tetragonal Ba3 O7 Rh2 (I4/mmm, tetragonal), neutral Ba monovacancy (12-fold site), 24-atom cell, μi = μi(pure element) by r2SCAN -> E_form 7.73 eV
triclinic Ge3 Ni1 Pd4 Pt1 (P1, triclinic), neutral Ge monovacancy (site 1 of 3), 27-atom cell, μi = μi(pure element) by r2SCAN -> E_form 2.30 eV
rhombohedral ordered PbS0.375Se0.125Te0.5 (R-3m, rhombohedral), neutral Se on the S site, 32-atom cell, μi = μi(pure element) by HSE06 -> E_form -0.13 eV
hexagonal Hf6 Mn1 Zr2 (P-62m, hexagonal), neutral Hf on the Zr site, 27-atom cell, μi = μi(pure element) by LDA (remark: doubtful: it includes the strain energy of another functional's geometry) -> E_form 0.02 eV
trigonal Al1 Cu1 Mg3 Pd1 Y3 (P3, trigonal), neutral native Y interstitial, 27-atom cell, μi = μi(pure element) by r2SCAN -> E_form 2.68 eV
rhombohedral Al2 C3 Ti4 W1 (R3m, rhombohedral), neutral Al monovacancy (next to 6 Al and 6 Ti), 40-atom cell, μi = μi(pure element) by PBEsol -> E_form 3.16 eV
Pd2F5 (P-1), neutral Pd vacancy (site 2 of 2), 28-atom cell, F-rich by PBEsol -> E_form -3.28 eV
tetragonal Al3 Co3 Cu1 Ru1 (P4mm, tetragonal), neutral Ru on the Al site (next to 8 Al, 4 Co, 1 Cu and 1 Ru), 32-atom cell, μi = μi(pure element) by HSE06 (remark: doubtful: it includes the strain energy of another functional's geometry) -> E_form -0.48 eV
orthorhombic O5 Ru1 W1 (Pmma, orthorhombic), neutral F interstitial defect, 28-atom cell, μi = μi(pure element) by r2SCAN -> E_form -0.44 eV
orthorhombic Cu1 Ge1 Ta1 (Pnma, orthorhombic), neutral Ge monovacancy, 24-atom cell, μi = μi(pure element) by LDA (remark: doubtful: it includes the strain energy of another functional's geometry) -> E_form 2.62 eV
rhombohedral Bi1 H1 In1 Rb1 (R3m, rhombohedral), neutral H monovacancy, 32-atom cell, μi = μi(pure element) by SevenNet-0 (machine-learned potential) -> E_form 0.21 eV
NbPt6Ga (P4/mmm), neutral Pt vacancy (next to 4 Ga and 8 Pt), 32-atom cell, from the pure elements by PBEsol -> E_form 1.27 eV
TiSn4S5Se5, neutral Se vacancy (site 1 of 5) in a sheet, 30-atom cell, from the pure elements by r2SCAN -> E_form 1.50 eV
tetragonal Ag1 Rh2 Zn3 (P4/mmm, tetragonal), neutral Ag on the Zn site (next to 4 Ag, 4 Rh and 6 Zn), 24-atom cell, μi = μi(pure element) by MACE-MPA-0 (machine-learned potential) -> E_form 1.16 eV
tetragonal Ba8 Bi5 Te1 (I-4, tetragonal), neutral Te on the Bi site (site 2 of 2), 28-atom cell, μi = μi(pure element) by r2SCAN+SOC (remark: doubtful: it includes the strain energy of another functional's geometry) -> E_form -1.95 eV
ZnGaBi (F-43m), neutral H interstitial, 24-atom cell, from the pure elements by r2SCAN (remark: doubtful) -> E_form 0.69 eV
Zr4GaN3 (P63/mmc), neutral Zr vacancy (3-fold site), 48-atom cell, from the pure elements by r2SCAN+rVV10 (remark: doubtful: it includes the strain energy of another functional's geometry) -> E_form 3.74 eV
cubic Ni1 Pd1 Sn1 Zr1 (F-43m, cubic), neutral Zr monovacancy, 32-atom cell, μi = μi(pure element) by r2SCAN -> E_form 2.42 eV
trigonal C3 Nb3 Ta1 W2 (P3m1, trigonal), neutral Ta on the W site (site 1 of 2), 36-atom cell, μi = μi(pure element) by HSE06 (remark: doubtful: it includes the strain energy of another functional's geometry) -> E_form -1.11 eV
hexagonal C1 Nb1 Sn1 V1 (P-6m2, hexagonal), neutral vanadium monovacancy, 32-atom cell, μi = μi(pure element) by PBEsol -> E_form 2.62 eV
orthorhombic Ta2Si (ditantalum silicide) (Pnma, orthorhombic), neutral Si monovacancy, Si-rich case, periodic cell with 24 atoms by PBEsol -> E_form 3.65 eV
tetragonal Co5 Pt2 Rh1 (I4/mmm, tetragonal), neutral Rh on the Co site (next to 8 Co and 4 Pt), 32-atom cell, μi = μi(pure element) by MACE-MPA-0 (machine-learned potential) -> E_form 0.04 eV
tetragonal Fe1 Mo4 Ta5 (P4/mmm, tetragonal), neutral Mo monovacancy (8-fold site), 40-atom cell, μi = μi(pure element) by r2SCAN+rVV10 -> E_form 3.72 eV
tetragonal ordered La7In0.5Al0.5 (P4/mmm, tetragonal), neutral O interstitial defect, 32-atom cell, μi = μi(pure element) by PBEsol -> E_form -5.45 eV
hexagonal Al3 Ir2 Ni1 Ti3 (P-62m, hexagonal), neutral Al on the Ti site, 27-atom cell, μi = μi(pure element) by OFR2 (remark: doubtful: it includes the strain energy of another functional's geometry) -> E_form 0.58 eV
tetragonal In1 Mg1 Pd1 Ti1 (P4mm, tetragonal), neutral Mg monovacancy, 32-atom cell, μi = μi(pure element) by r2SCAN+SOC (remark: doubtful: it includes the strain energy of another functional's geometry) -> E_form 1.27 eV
trigonal Al2 N2 Ta1 Ti3 (P3m1, trigonal), neutral Ta on the Ti site (site 2 of 3), 32-atom cell, μi = μi(pure element) by PET-OMat-S (machine-learned potential) -> E_form 0.79 eV
monoclinic B1 F1 K1 O4 P1 (Cc, monoclinic), neutral P monovacancy, 48-atom cell, μi = μi(pure element) by PBEsol+D3(BJ) (remark: doubtful: it includes the strain energy of another functional's geometry) -> E_form 11.16 eV
tetragonal Au1 Ba2 Ga3 Ge4 (P-4m2, tetragonal), neutral Ga monovacancy (5-fold site), 30-atom cell, μi = μi(pure element) by rMS-RPBEl (remark: doubtful: it includes the strain energy of another functional's geometry) -> E_form 1.08 eV
hexagonal Co3 Ir3 Ru1 (P63/m, hexagonal), neutral Ru monovacancy, 28-atom cell, μi = μi(pure element) by r2SCAN (remark: doubtful) -> E_form 1.50 eV
monoclinic ordered Cd0.25Zn0.75S0.75Se0.25 (Cm, monoclinic), neutral S on the Se site, 32-atom cell, μi = μi(pure element) by LDA (remark: doubtful: it includes the strain energy of another functional's geometry) -> E_form -0.36 eV
monoclinic ordered Ga0.8Al0.2As0.6Sb0.4 (Cm, monoclinic), neutral native Al interstitial, 30-atom cell, μi = μi(pure element) by PET-MAD-S 1.6 (machine-learned potential) -> E_form 2.44 eV